First-principles data

We ran harmonic transition-state theory on r2SCAN+rVV10//rev-vdW-DF2 on the elementary step SiH$_{3}$N(C(CH$_{3}$)(NCH$_{3}$))(CH$_{3}$)* → SiH$_{3}$* + Me-amd* on the (111) surface of nickel (Me-amd: N,N'-dimethylacetamidinate) (remark: the same calculation in rev-vdW-DF2 missed its lab check on barriers; it probably has a faster way to split; only an estimate, as no saddle converged; a reactant or product has no intact minimum) and found that its common logarithm of the rate constant of the back reaction in s⁻¹ per site, at 300 °C and unit coverages is -11.5.